hexagonal Fe2Co7 [P-62m]
functional: PET-OMat-S (machine-learned potential)
V/N: 11.0 Å³/atom

CoPt3Ni2V3 [Imm2]
functional: DFT (r2SCAN)
crystallographic density Dx: 12.49 g/cm^3
mean NN distance: 2.489 Å
a: 2.642 Å
b-axis lattice constant: 4.358 Å
unit cell dimension c: 21.13 Å
mean distance d_avg of the 11 nearest atoms from the V site: 2.605 Å

Rb2HgSnSe4 [I-42m]
functional: DFT-LDA
remark: doubtful
effective mass of electrons: 0.21 m₀

tetragonal TaCo [P4/nmm]
functional: hybrid DFT (HSE06)
remark: doubtful: it includes the strain energy of another functional's geometry
formation energy from the elements: -0.21 eV per atom

orthorhombic SrV2O5 [Pmmn]
functional: DFT (PBEsol)
incompressibility: 68 GPa

trigonal Mo2CrTaN4 [P-3m1]
functional: DFT (r2SCAN)
crystallographic density Dx: 10.26 g/cm^3
mean NN distance: 2.131 Å
a: 2.844 Å
unit cell dimension c: 11.12 Å
mean distance d_avg of the 6 nearest atoms from the Ta site: 2.249 Å

tetragonal In4Bi2SeS [I-4m2]
functional: rev-vdW-DF2
calculated band gap Eg: 0.00 eV

orthorhombic CoPt2Ni5 [Cmmm]
functional: DFT (PBEsol)
total magnetic moment per atom: 0.71 μB per atom

monoclinic Sc6GeTe4S [C2/m]
functional: DFT-LDA
V/N: 22.0 Å³/atom

tetragonal MnRh2Ga4 [P4/mmm]
functional: DFT (PBEsol)
incompressibility: 152 GPa

orthorhombic CuSe2F [C222_1]
functional: SevenNet-0 (machine-learned potential)
remark: doubtful: it relaxed to a cell whose proportions differ from the given one's by over 8%
V/N: 19.1 Å³/atom

Nb2Co3Cu [R-3m], -2% biaxial strain in the (10-10) plane
functional: DFT-LDA
density of states N(E) averaged over approximately EF ± 0.2 eV: 1.315 states/eV per atom